{"formula": "HfSSe", "case": "neutral Va_S center in a sheet, under +2.4% of biaxial strain in its plane, 36-atom cell", "xc": "GGA-PBEsol", "remark": "doubtful: the moment doesn't fit the electron count, so bands are partly filled on this k-mesh", "total spin magnetic moment of the cell [Bohr magnetons]": 0.923, "max. atomic spin moment ms [Bohr magnetons]": 0.058}
{"formula": "trigonal WNbSTe3", "sg": "P3m1, No. 156", "case": "neutral Te_i center, 24-atom cell", "xc": "rev-vdW-DF2", "remark": "doubtful: the cells may differ in a second way, such as a distortion that only some of them made, so their differences needn't come from the stated change", "D(E) averaged from about 0.4 eV below to about 0.4 eV above EF [states/eV per atom]": 0.426}
{"formula": "rhombohedral ordered Mg0.6Zn0.4O", "sg": "R-3m, No. 166", "case": "neutral Va_Mg center (site 2 of 2), 40-atom cell, from the pure elements", "xc": "GGA-PBE", "remark": "doubtful: it includes the strain energy of another functional's geometry", "energy of formation [eV]": 7.88}
{"formula": "monoclinic ordered Hf0.25Ti0.75O2", "sg": "Cm, No. 8", "case": "Nb_Ti center (site 1 of 3), 11.1% Nb", "xc": "GGA-PBE", "calculated largest eigenvalue gap in the neighborhood of the Fermi level [eV]": 2.452, "calculated E_gap (HOMO-LUMO) [eV]": 0.000}
{"formula": "KTaO3", "sg": "Pm-3m", "case": "Pb substituting for K, 12.5% Pb", "xc": "r2SCAN meta-GGA", "remark": "doubtful", "total spin magnetic moment of the cell [Bohr magnetons]": 0.172, "max. atomic spin moment ms [Bohr magnetons]": 0.021}
{"formula": "orthorhombic Al3N2As", "sg": "Imm2, No. 44", "case": "(100) facet, 6.6 Å film", "xc": "r2SCAN+SOC", "electron affinity χ [eV]": 3.32}
{"formula": "half-Heusler PtYSb", "case": "substitutional vanadium impurity at the Y site, 25% V", "xc": "revPBE", "total spin magnetic moment of the cell [Bohr magnetons]": 1.985, "max. atomic spin moment ms [Bohr magnetons]": 1.917}
{"formula": "monoclinic ordered Hf0.5Ti0.5MoSi2", "sg": "C2/m, No. 12", "case": "(100) facet, 18.8 Å film", "xc": "r2SCAN meta-GGA", "work function [eV]": 3.90}
{"formula": "tetragonal AlLaGe", "sg": "I41md, No. 109", "xc": "r2SCAN meta-GGA", "remark": "doubtful", "D(E) averaged from about 0.2 eV below to about 0.2 eV above EF [states/eV per atom]": 0.135}
{"formula": "monoclinic SnPb5Se6", "sg": "C2/m, No. 12", "case": "(010) facet, 19.3 Å film", "xc": "PBE+rVV10L", "remark": "doubtful: it includes the strain energy of another functional's geometry", "E_surf [J m-2]": 0.49}
{"formula": "1T-NiTe2", "case": "(10-11) facet, 11.1 Å film", "xc": "GGA-PBEsol", "E_surf [J m-2]": 0.48}
{"formula": "monoclinic VTaF", "sg": "Cm, No. 8", "case": "(010) facet, 7.6 Å film", "xc": "GGA-PBEsol", "D(E) averaged from about 0.2 eV below to about 0.2 eV above EF [states/eV per atom]": 0.634}
{"formula": "In3GaN4", "sg": "Pm", "xc": "GGA-PBE", "lattice constant a [Å]": 5.648, "length of lattice vector b [Å]": 3.477, "lattice constant c [Å]": 6.054, "β (conventional cell) [°]": 90.07}
{"formula": "hexagonal TiIn2MgN4", "sg": "P-6m2, No. 187", "case": "Cd_In center, 1 in 8", "xc": "PBE0", "max. atomic spin moment ms [Bohr magnetons]": 0.491}
{"formula": "Li2ZrMoO6", "sg": "R-3", "xc": "DFT-LDA", "average volume per atom [Å³/atom]": 10.5}
{"formula": "NbSSe", "case": "sheet", "xc": "rSCAN", "remark": "doubtful", "work function [eV]": 5.51}
{"formula": "monoclinic ordered Cd0.5Zn0.5Cl2", "sg": "P2/m, No. 10", "case": "atomically thin sheet, 2 layers", "xc": "GGA-PBE", "electron affinity χ [eV]": 3.92}
{"formula": "SnMgTiTe4", "case": "Au substituting for Sn in a sheet, 1 in 4", "xc": "GGA-PBE", "lattice constant a [Å]": 4.048, "thickness t measured between outermost atomic centres [Å]": 11.45, "average of the 3 shortest interatomic distances from the doping site [Å]": 2.832, "relative change in area per atom [%]": -3.666}
{"formula": "PtSe2", "case": "neutral Va_Pt center in a sheet, 36-atom cell", "xc": "HSE06 hybrid DFT", "electron affinity χ [eV]": 4.63}
{"formula": "tetragonal ordered Ba0.5Sr0.5TiO3", "sg": "P4mm, No. 99", "case": "neutral Va_O center (site 1 of 4), 30-atom cell", "xc": "GGA-PBE", "average outward displacement of the defect's nearest neighbors [Å]": 0.133, "greatest distance moved by any host atom [Å]": 0.166}
{"formula": "rutile IrO2", "case": "neutral N_i center, 24-atom cell, O-rich", "xc": "SevenNet-0 (machine-learned potential)", "energy of formation [eV]": 3.45}
{"formula": "SiC", "sg": "R3m", "case": "In substituting for Si, under +2% of biaxial strain in the (111) plane, 1 in 16", "xc": "GGA-PBEsol", "lattice constant a [Å]": 3.144, "lattice constant c [Å]": 7.596, "average of the 4 shortest interatomic distances from the doping site [Å]": 2.148, "change in cell volume per atom [%]": 1.018}
{"formula": "α-PbO", "sg": "P4/nmm, No. 129", "case": "atomically thin sheet, 3 layers", "xc": "rev-vdW-DF2", "mean nearest-neighbour distance [Å]": 2.339, "thickness t measured between outermost atomic centres [Å]": 12.72, "average spacing between neighboring layers [Å]": 5.158}
{"formula": "MgSiN2", "sg": "P3m1", "case": "(11-20) surface, 9.3 Å film", "xc": "GGA-PBEsol", "mean nearest-neighbour distance [Å]": 1.767, "film thickness measured between the outermost atomic centers [Å]": 8.371, "minimum distance between any two atoms [Å]": 1.630}
{"formula": "monoclinic ordered Cd0.5Zn0.5O", "sg": "Pm, No. 6", "xc": "GGA-PBE", "calculated density [g/cc]": 7.261, "mean nearest-neighbour distance [Å]": 2.196, "lattice constant a [Å]": 5.668, "length of lattice vector b [Å]": 3.196, "lattice constant c [Å]": 7.944, "β (conventional cell) [°]": 90.54}
{"formula": "monoclinic TiHfCSi", "sg": "Pm, No. 6", "case": "In_Si center (6-fold site), 1 in 8", "xc": "GGA-PBEsol", "lattice constant a [Å]": 4.825, "length of lattice vector b [Å]": 3.180, "lattice constant c [Å]": 7.477, "average of the 6 shortest interatomic distances from the doping site [Å]": 2.704, "change in cell volume per atom [%]": 2.058}
{"formula": "MgO", "sg": "Fm-3m", "case": "(001) surface, 8.4 Å film", "xc": "GGA-PBEsol", "electron affinity χ [eV]": 1.67, "experiment": "MgO (rocksalt, Fm-3m): electron affinity 0.85 eV (300 K)"}
{"formula": "tetragonal WAlGaO6", "sg": "P-421m, No. 113", "case": "(100) facet, 9.2 Å film", "xc": "GGA-PBE", "mean nearest-neighbour distance [Å]": 1.862, "film thickness measured between the outermost atomic centers [Å]": 8.979, "minimum distance between any two atoms [Å]": 1.787}
{"formula": "AgPb3", "sg": "Fm-3m", "xc": "GGA-PBEsol", "average volume per atom [Å³/atom]": 26.6}
{"formula": "orthorhombic Al2BN3", "sg": "Amm2, No. 38", "xc": "PET-MAD-S 1.6 (machine-learned potential)", "remark": "doubtful: it includes the strain energy of another functional's geometry", "energy of mixing ΔE_mix (reference states: BN and AlN, both in space group P-6m2) [meV/atom]": 112.4}
{"formula": "cubic SrF2", "sg": "Fm-3m", "xc": "WC", "calculated minimum direct energy gap [eV]": 7.112}
{"formula": "H5As3O10", "sg": "P-1", "case": "neutral H vacancy (site 1 of 3), 36-atom cell", "xc": "r2SCAN+D3(BJ)", "calculated largest eigenvalue gap in the neighborhood of the Fermi level [eV]": 2.988, "calculated E_gap (HOMO-LUMO) [eV]": 1.014}